CuAu-I Ga0.5Al0.5As, point defect K_Al, alloy with an ordered atomic arrangement
functional: HSE06
distance from the K atom to its nearest neighbour, As (charge 0): 2.82 Å
displacement of the K atom from the lattice site (charge 0): 1.02 Å
distance from the K atom to its nearest neighbour, As (charge -1): 2.89 Å
displacement of the K atom from the lattice site (charge -1): 0.92 Å
distance from the K atom to its nearest neighbour, As (charge -2): 2.89 Å
displacement of the K atom from the lattice site (charge -2): 0.87 Å

monoclinic diarsenic tritelluride, point defect K_i
functional: HSE06
remark: this charge state isn't settled
distance from the K atom to its nearest neighbour, As (charge +1): 2.93 Å